When TiNi3Al2 [P-3m1] is calculated with DFT-r2SCAN, the plasma frequency is 3.27 eV, the rms Fermi velocity is 3.05 ×10⁵ m/s, the resistivity times mean free path is 15.7 ×10⁻¹⁶ Ω m², the lowest plasma frequency is 3.18 eV, the highest plasma frequency is 3.32 eV and the resistivity times mean free path along best axis is 15.0 ×10⁻¹⁶ Ω m².

We ran DFT-r2SCAN on Re2P [Pnma] and found that its plasma frequency is 4.36 eV, its rms Fermi velocity is 4.93 ×10⁵ m/s, its resistivity times mean free path is 13.3 ×10⁻¹⁶ Ω m², its lowest plasma frequency is 3.84 eV, its highest plasma frequency is 4.70 eV and its resistivity times mean free path along best axis is 11.8 ×10⁻¹⁶ Ω m².

We ran r2SCAN+rVV10 on BaZnAs2 [I4/mmm] and found that its plasma frequency is 3.65 eV, its rms Fermi velocity is 9.87 ×10⁵ m/s, its resistivity times mean free path is 46.8 ×10⁻¹⁶ Ω m², its lowest plasma frequency is 0.24 eV, its highest plasma frequency is 4.46 eV and its resistivity times mean free path along best axis is 31.5 ×10⁻¹⁶ Ω m².

We ran DFT-r2SCAN on Sc4CoNi2Zn [R-3m] and found that its plasma frequency is 2.61 eV, its rms Fermi velocity is 2.78 ×10⁵ m/s, its resistivity times mean free path is 21.2 ×10⁻¹⁶ Ω m², its lowest plasma frequency is 2.00 eV, its highest plasma frequency is 2.87 eV and its resistivity times mean free path along best axis is 17.5 ×10⁻¹⁶ Ω m².

We ran DFT-r2SCAN on full-Heusler YPd2Pb and found that its plasma frequency is 5.16 eV, its rms Fermi velocity is 6.66 ×10⁵ m/s and its resistivity times mean free path is 13.2 ×10⁻¹⁶ Ω m².

When Ru3Pt5 [P4/mmm] is calculated with DFT-r2SCAN, the plasma frequency is 6.33 eV, the rms Fermi velocity is 4.42 ×10⁵ m/s, the resistivity times mean free path is 5.91 ×10⁻¹⁶ Ω m², the lowest plasma frequency is 4.74 eV, the highest plasma frequency is 6.99 eV and the resistivity times mean free path along best axis is 4.83 ×10⁻¹⁶ Ω m².

We ran DFT-r2SCAN on Fe14GaAl [Cmmm] and found that its plasma frequency is 5.10 eV, its rms Fermi velocity is 4.71 ×10⁵ m/s, its resistivity times mean free path is 11.0 ×10⁻¹⁶ Ω m², its lowest plasma frequency is 4.82 eV, its highest plasma frequency is 5.41 eV and its resistivity times mean free path along best axis is 9.19 ×10⁻¹⁶ Ω m².

We ran DFT-r2SCAN on SrCuGe [Imm2] and found that its plasma frequency is 3.03 eV, its rms Fermi velocity is 4.96 ×10⁵ m/s, its resistivity times mean free path is 30.1 ×10⁻¹⁶ Ω m², its lowest plasma frequency is 2.61 eV, its highest plasma frequency is 3.55 eV and its resistivity times mean free path along best axis is 18.4 ×10⁻¹⁶ Ω m².

When Y2Cr4Co3C3 [C2/c] is calculated with DFT-r2SCAN, the plasma frequency is 2.12 eV, the rms Fermi velocity is 1.99 ×10⁵ m/s, the resistivity times mean free path is 23.7 ×10⁻¹⁶ Ω m², the lowest plasma frequency is 1.55 eV, the highest plasma frequency is 2.50 eV and the resistivity times mean free path along best axis is 17.6 ×10⁻¹⁶ Ω m².

When Ca2Fe2CP2 [C2/m] is calculated with DFT-r2SCAN, the plasma frequency is 0.82 eV, the rms Fermi velocity is 1.47 ×10⁵ m/s, the resistivity times mean free path is 124 ×10⁻¹⁶ Ω m², the lowest plasma frequency is 0.46 eV, the highest plasma frequency is 1.03 eV and the resistivity times mean free path along best axis is 84.5 ×10⁻¹⁶ Ω m².

When HfZrGe4 [Amm2] is calculated with DFT-r2SCAN, the plasma frequency is 3.67 eV, the rms Fermi velocity is 5.87 ×10⁵ m/s, the resistivity times mean free path is 23.7 ×10⁻¹⁶ Ω m², the lowest plasma frequency is 2.28 eV, the highest plasma frequency is 4.24 eV and the resistivity times mean free path along best axis is 17.6 ×10⁻¹⁶ Ω m².

When Pd3Cu2As [Cmmm] is calculated with DFT-r2SCAN, the plasma frequency is 4.03 eV, the rms Fermi velocity is 4.38 ×10⁵ m/s, the resistivity times mean free path is 14.5 ×10⁻¹⁶ Ω m², the lowest plasma frequency is 3.57 eV, the highest plasma frequency is 4.37 eV and the resistivity times mean free path along best axis is 12.1 ×10⁻¹⁶ Ω m².

We ran DFT-r2SCAN on Sr7Ca5 [Cmmm] and found that its plasma frequency is 1.70 eV, its rms Fermi velocity is 3.76 ×10⁵ m/s, its resistivity times mean free path is 75.0 ×10⁻¹⁶ Ω m², its lowest plasma frequency is 1.59 eV, its highest plasma frequency is 1.75 eV and its resistivity times mean free path along best axis is 70.7 ×10⁻¹⁶ Ω m².

When Sr5Si3F [I4/mcm] is calculated with DFT-r2SCAN, the plasma frequency is 1.06 eV, the rms Fermi velocity is 1.68 ×10⁵ m/s, the resistivity times mean free path is 80.5 ×10⁻¹⁶ Ω m², the lowest plasma frequency is 0.97 eV, the highest plasma frequency is 1.23 eV and the resistivity times mean free path along best axis is 55.9 ×10⁻¹⁶ Ω m².

We ran DFT-r2SCAN on La2MoMnSi2C [Cm] and found that its plasma frequency is 1.36 eV, its rms Fermi velocity is 1.62 ×10⁵ m/s, its resistivity times mean free path is 45.4 ×10⁻¹⁶ Ω m², its lowest plasma frequency is 1.21 eV, its highest plasma frequency is 1.47 eV and its resistivity times mean free path along best axis is 41.1 ×10⁻¹⁶ Ω m².

When Ba4Sr3Mg [P4/mmm] is calculated with DFT-r2SCAN, the plasma frequency is 1.84 eV, the rms Fermi velocity is 3.11 ×10⁵ m/s, the resistivity times mean free path is 49.5 ×10⁻¹⁶ Ω m², the lowest plasma frequency is 1.09 eV, the highest plasma frequency is 2.12 eV and the resistivity times mean free path along best axis is 37.7 ×10⁻¹⁶ Ω m².

When SrLa4Sb5 [Immm] is calculated with r2SCAN+rVV10, the plasma frequency is 2.19 eV, the rms Fermi velocity is 3.48 ×10⁵ m/s, the resistivity times mean free path is 39.6 ×10⁻¹⁶ Ω m², the lowest plasma frequency is 1.83 eV, the highest plasma frequency is 2.36 eV and the resistivity times mean free path along best axis is 34.0 ×10⁻¹⁶ Ω m².

When RbLiAmO3 [Cmcm] is calculated with DFT-r2SCAN, the plasma frequency is 2.00 eV, the rms Fermi velocity is 3.04 ×10⁵ m/s, the resistivity times mean free path is 41.4 ×10⁻¹⁶ Ω m², the lowest plasma frequency is 0.13 eV, the highest plasma frequency is 2.98 eV and the resistivity times mean free path along best axis is 19.0 ×10⁻¹⁶ Ω m².

When MgAu2Ge [P2_1/m] is calculated with DFT-r2SCAN, the plasma frequency is 5.79 eV, the rms Fermi velocity is 8.81 ×10⁵ m/s, the resistivity times mean free path is 13.4 ×10⁻¹⁶ Ω m², the lowest plasma frequency is 5.10 eV, the highest plasma frequency is 6.38 eV and the resistivity times mean free path along best axis is 11.0 ×10⁻¹⁶ Ω m².

When Nb10Ge6C [P-31m] is calculated with DFT-r2SCAN, the plasma frequency is 3.32 eV, the rms Fermi velocity is 3.57 ×10⁵ m/s, the resistivity times mean free path is 16.8 ×10⁻¹⁶ Ω m², the lowest plasma frequency is 3.26 eV, the highest plasma frequency is 3.46 eV and the resistivity times mean free path along best axis is 16.0 ×10⁻¹⁶ Ω m².

We ran DFT-r2SCAN on Cu5Zn2Ge [I4/mmm] and found that its plasma frequency is 7.78 eV, its rms Fermi velocity is 10.8 ×10⁵ m/s, its resistivity times mean free path is 9.11 ×10⁻¹⁶ Ω m², its lowest plasma frequency is 7.72 eV, its highest plasma frequency is 7.81 eV and its resistivity times mean free path along best axis is 9.02 ×10⁻¹⁶ Ω m².

When Zr3Co2Ir [Cmmm] is calculated with DFT-r2SCAN, the plasma frequency is 4.31 eV, the rms Fermi velocity is 4.44 ×10⁵ m/s, the resistivity times mean free path is 12.7 ×10⁻¹⁶ Ω m², the lowest plasma frequency is 3.64 eV, the highest plasma frequency is 4.92 eV and the resistivity times mean free path along best axis is 9.84 ×10⁻¹⁶ Ω m².

We ran DFT-r2SCAN on CrNiIr2 [Pmmm] and found that its plasma frequency is 5.03 eV, its rms Fermi velocity is 3.38 ×10⁵ m/s, its resistivity times mean free path is 7.18 ×10⁻¹⁶ Ω m², its lowest plasma frequency is 4.30 eV, its highest plasma frequency is 5.67 eV and its resistivity times mean free path along best axis is 5.93 ×10⁻¹⁶ Ω m².

We ran DFT-r2SCAN on Fe2Ni8Sn [C2/m] and found that its plasma frequency is 4.87 eV, its rms Fermi velocity is 3.81 ×10⁵ m/s, its resistivity times mean free path is 11.3 ×10⁻¹⁶ Ω m², its lowest plasma frequency is 4.53 eV, its highest plasma frequency is 5.18 eV and its resistivity times mean free path along best axis is 9.48 ×10⁻¹⁶ Ω m².